At the r2SCAN level, Li4AgGaAl2 [P-4m2] shows a wavelength at the reflectance minimum of 600 nm and a reflectance at the dip of 34 %.